Simulation summary

* RuSi₂ (Cmce, #64): r2SCAN (remark: without LO-TO splitting) maximum zone-center phonon frequency (no LO-TO splitting) 475 1/cm
* CaB₂O₄(I): r2SCAN (remark: without LO-TO splitting) maximum zone-center phonon frequency (no LO-TO splitting) 1604 1/cm